Calculated properties

formula; case; theory; remark; result
amorphous Ga-Zn-O with Ga:Zn = 1:2; Zn atom (bonded to 4 O at 1.93 to 2.07 Å), defect-free, melt-quenched sample 7; HSE06 on r2SCAN geometries; "such values missed their lab check; a learned potential made the glass"; ⁶⁷Zn quadrupole coupling constant (C_Q) 15.8 MHz
amorphous In-Zn-O with In:Zn = 1:3; "Zn atom (bonded to 4 O; 3.80 Å from the defect) at an O vacancy holding one H (charge -1; as H on metal; the missing O was bonded to 1 In and 3 Zn; nearest metals Zn at 1.5 Å, Zn at 1.9 Å, In at 2.2 Å, Zn at 2.7 Å and Zn at 2.9 Å)"; DFT-r2SCAN; "such values missed their lab check; a learned potential made the glass; it may ionize in a larger cell; metals trap two of the electrons, and in HSE06 such forms are almost never as stable as charge +1"; "⁶⁷Zn quadrupole coupling constant (C_Q) -15.6 MHz; asymmetry ηQ of the quadrupole coupling tensor 0.71"
amorphous In-Ga-Zn oxide (In:Ga:Zn = 2:1:3); "Zn atom (bonded to 4 O; 3.64 Å from the defect) at an O vacancy holding one H (charge -1; as H on metal; the missing O was bonded to 2 In and 2 Zn; nearest metals Zn at 1.7 Å, In at 1.8 Å, Zn at 2.0 Å, In at 2.4 Å and In at 3.5 Å)"; HSE06 on r2SCAN geometries; "such values missed their lab check; a learned potential made the glass; it may ionize in a larger cell; metals trap two of the electrons, and in HSE06 such forms are almost never as stable as charge +1"; ⁶⁷Zn quadrupole coupling constant (C_Q) 15.4 MHz
amorphous Ga-Zn-O with Ga:Zn = 2:1; Zn atom (bonded to 4 O at 1.93 to 2.11 Å), defect-free, melt-quenched sample 3; HSE06 on r2SCAN geometries; "such values missed their lab check; a learned potential made the glass"; ⁶⁷Zn quadrupole coupling constant (C_Q) 49.4 MHz
amorphous phase of InGaZnO4 (3 K/ps quench); "Zn atom (bonded to 4 O; 3.89 Å from the defect) at an O vacancy holding one H (charge -1; as H on metal; the missing O was bonded to 2 In and 2 Zn; nearest metals In at 1.7 Å, Zn at 1.9 Å, In at 2.1 Å, Zn at 2.4 Å and Ga at 3.4 Å)"; DFT-r2SCAN; "such values missed their lab check; a learned potential made the glass; it may ionize in a larger cell; metals trap two of the electrons, and in HSE06 such forms are almost never as stable as charge +1"; "⁶⁷Zn quadrupole coupling constant (C_Q) 12.4 MHz; asymmetry ηQ of the quadrupole coupling tensor 0.40"
amorphous In-Zn oxide (In:Zn = 1:5); "Zn atom (bonded to 4 O; 3.18 Å from the defect) at interstitial H (charge +1; as a hydroxyl; nearest metals Zn at 2.3 Å, Zn at 2.4 Å, Zn at 2.6 Å, Zn at 2.7 Å and Zn at 2.8 Å)"; LAK on r2SCAN geometries; "such values missed their lab check; a learned potential made the glass; includes a lasting rearrangement of the glass; the sign means little, as η is near 1"; ⁶⁷Zn quadrupole coupling constant (C_Q) 15.5 MHz
amorphous 5:1:6 indium-gallium-zinc oxide; "Zn atom (bonded to 4 O; 3.14 Å from the defect) at an O vacancy holding two H (charge +2; as one H on metal and a hydroxyl; the missing O was bonded to 1 In and 2 Zn; nearest metals Zn at 1.9 Å, Zn at 2.0 Å, In at 2.2 Å, Zn at 2.7 Å and Zn at 3.1 Å)"; HSE06 on r2SCAN geometries; "such values missed their lab check; a learned potential made the glass"; ⁶⁷Zn quadrupole coupling constant (C_Q) 29.5 MHz
amorphous 1:1:2 indium-gallium-zinc oxide; "Zn atom (bonded to 4 O; 3.28 Å from the defect) at an O vacancy holding one H (charge +1; as H on metal; the missing O was bonded to 1 Ga and 3 Zn; nearest metals Zn at 1.8 Å, Zn at 1.8 Å, Zn at 2.2 Å, Ga at 2.7 Å and Zn at 3.3 Å)"; LAK on r2SCAN geometries; "such values missed their lab check; a learned potential made the glass"; ⁶⁷Zn quadrupole coupling constant (C_Q) -22.6 MHz
amorphous Ga-Zn oxide (Ga:Zn = 1:5); "Zn atom (bonded to 5 O; to 4 O without the defect; 3.57 Å from the defect) at interstitial H (charge -1; as a hydroxyl; nearest metals Zn at 2.4 Å, Zn at 2.6 Å, Zn at 2.7 Å, Zn at 2.7 Å and Zn at 2.7 Å)"; LAK on r2SCAN geometries; "such values missed their lab check; a learned potential made the glass; metals trap two of the electrons, and in HSE06 such forms are almost never as stable as charge +1; includes a lasting rearrangement of the glass"; ⁶⁷Zn quadrupole coupling constant (C_Q) 23.9 MHz
amorphous 1:1:4 indium-gallium-zinc oxide; Zn atom (bonded to 4 O at 1.93 to 2.09 Å) (the lower in coupling of 2 such), defect-free, melt-quenched sample 6; DFT-r2SCAN; "such values missed their lab check; a learned potential made the glass"; "⁶⁷Zn quadrupole coupling constant (C_Q) -19.6 MHz; asymmetry ηQ of the quadrupole coupling tensor 0.83"
amorphous 1:3:6 indium-gallium-zinc oxide; "Zn atom (bonded to 4 O; 2.99 Å from the defect) at interstitial H (charge -1; as a hydroxyl; nearest metals Zn at 2.6 Å, Zn at 2.6 Å, Zn at 2.6 Å, Ga at 2.6 Å and Zn at 2.8 Å)"; LAK on r2SCAN geometries; "such values missed their lab check; a learned potential made the glass; it may ionize in a larger cell; metals trap two of the electrons, and in HSE06 such forms are almost never as stable as charge +1; includes a lasting rearrangement of the glass"; ⁶⁷Zn quadrupole coupling constant (C_Q) 23.7 MHz
amorphous 1:4:1 indium-gallium-zinc oxide; "Zn atom (bonded to 4 O; 3.61 Å from the defect) at interstitial H (charge +1; as a hydroxyl; nearest metals Ga at 2.3 Å, In at 2.8 Å, Ga at 3.0 Å, Zn at 3.1 Å and Ga at 3.2 Å)"; DFT-r2SCAN; "such values missed their lab check; a learned potential made the glass; includes a lasting rearrangement of the glass; the sign means little, as η is near 1"; "⁶⁷Zn quadrupole coupling constant (C_Q) -14.7 MHz; asymmetry ηQ of the quadrupole coupling tensor 0.99"
amorphous In-Zn oxide (In:Zn = 1:2); "Zn atom (bonded to 4 O; to 5 O without the defect; 2.43 Å from the defect) at an O vacancy with one H 2.4 Å away (charge -1; as H on metal; the missing O was bonded to 2 In and 2 Zn; the metals nearest to the vacant site are In at 1.8 Å, Zn at 2.2 Å, In at 2.4 Å, Zn at 2.4 Å and Zn at 3.5 Å)"; DFT-r2SCAN; "such values missed their lab check; a learned potential made the glass; it may ionize in a larger cell; metals trap two of the electrons, and in HSE06 such forms are almost never as stable as charge +1"; "⁶⁷Zn quadrupole coupling constant (C_Q) -26.0 MHz; asymmetry ηQ of the quadrupole coupling tensor 0.05"
amorphous In-Ga-Zn oxide (In:Ga:Zn = 1:3:2); "Zn atom (bonded to 4 O; 3.68 Å from the defect) at an O vacancy (charge +2; the missing O was bonded to 2 In and 1 Ga; nearest metals In at 2.2 Å, Ga at 2.8 Å, In at 3.0 Å, Zn at 3.2 Å and Ga at 3.3 Å)"; DFT-r2SCAN; "such values missed their lab check; a learned potential made the glass"; "⁶⁷Zn quadrupole coupling constant (C_Q) 26.4 MHz; asymmetry ηQ of the quadrupole coupling tensor 0.69"
amorphous 1:2:1 indium-gallium-zinc oxide; "Zn atom (bonded to 4 O; 2.33 Å from the defect) at interstitial H (charge -1; as a hydroxyl; nearest metals Zn at 2.3 Å, Zn at 2.4 Å, Ga at 2.6 Å, Zn at 2.8 Å and Ga at 3.1 Å)"; DFT-r2SCAN; "such values missed their lab check; a learned potential made the glass; metals trap two of the electrons, and in HSE06 such forms are almost never as stable as charge +1"; "⁶⁷Zn quadrupole coupling constant (C_Q) 27.3 MHz; asymmetry ηQ of the quadrupole coupling tensor 0.41"
amorphous In-Zn-O with In:Zn = 2:1; "Zn atom (bonded to 3 O; to 4 O without the defect; 2.50 Å from the defect) at an O vacancy holding two H (charge +2; as one H on metal and a hydroxyl; the missing O was bonded to 2 In and 2 Zn; nearest metals Zn at 2.2 Å, In at 2.2 Å, Zn at 2.3 Å, In at 2.6 Å and In at 2.9 Å)"; DFT-r2SCAN; "such values missed their lab check; a learned potential made the glass; includes a lasting rearrangement of the glass"; "⁶⁷Zn quadrupole coupling constant (C_Q) 44.8 MHz; asymmetry ηQ of the quadrupole coupling tensor 0.34"
amorphous In-Ga-Zn oxide (In:Ga:Zn = 3:2:1); Zn atom (bonded to 5 O at 1.90 to 2.33 Å), defect-free, quenched sample 6; HSE06 on r2SCAN geometries; "such values missed their lab check; a learned potential made the glass"; ⁶⁷Zn quadrupole coupling constant (C_Q) 23.2 MHz
amorphous 3:1:1 indium-gallium-zinc oxide; Zn atom (bonded to 4 O at 1.89 to 2.09 Å), defect-free, melt-quenched sample 6; DFT-r2SCAN; "such values missed their lab check; a learned potential made the glass"; "⁶⁷Zn quadrupole coupling constant (C_Q) -25.4 MHz; asymmetry ηQ of the quadrupole coupling tensor 0.20"
amorphous Ga-Zn-O with Ga:Zn = 1:1; "Zn atom (bonded to 6 O; to 5 O without the defect; 2.80 Å from the defect) at interstitial H (charge -1; as a hydroxyl; nearest metals Zn at 2.4 Å, Zn at 2.5 Å, Ga at 2.6 Å, Ga at 2.7 Å and Zn at 2.7 Å)"; HSE06 on r2SCAN geometries; "such values missed their lab check; a learned potential made the glass; metals trap two of the electrons; includes a lasting rearrangement of the glass"; ⁶⁷Zn quadrupole coupling constant (C_Q) -27.5 MHz
amorphous 5:1:3 indium-gallium-zinc oxide; "Zn atom (bonded to 4 O and 1 H; to 4 O without the defect; 2.03 Å from the defect) at two interstitial H from a split H2 (charge 0; as one H on metal and a hydroxyl; the metals nearest to either H are Zn at 1.7 Å, Zn at 2.0 Å, In at 2.5 Å, In at 2.6 Å and In at 2.6 Å)"; LAK on r2SCAN geometries; "such values missed their lab check; a learned potential made the glass"; ⁶⁷Zn quadrupole coupling constant (C_Q) 14.7 MHz
amorphous In-Zn-O with In:Zn = 1:1; Zn atom (bonded to 4 O at 1.91 to 2.03 Å), defect-free, melt-quenched sample 5; DFT-r2SCAN; "such values missed their lab check; a learned potential made the glass"; "⁶⁷Zn quadrupole coupling constant (C_Q) 15.8 MHz; asymmetry ηQ of the quadrupole coupling tensor 0.56"
amorphous Ga-Zn-O with Ga:Zn = 5:1; "Zn atom (bonded to 5 O; to 4 O without the defect; 3.38 Å from the defect) at an O vacancy (charge +2; the missing O was bonded to 2 Ga and 1 Zn; nearest metals Zn at 2.2 Å, Ga at 2.4 Å, Ga at 2.9 Å, Zn at 3.3 Å and Ga at 3.3 Å)"; LAK on r2SCAN geometries; "such values missed their lab check; a learned potential made the glass; includes a lasting rearrangement of the glass"; ⁶⁷Zn quadrupole coupling constant (C_Q) 16.9 MHz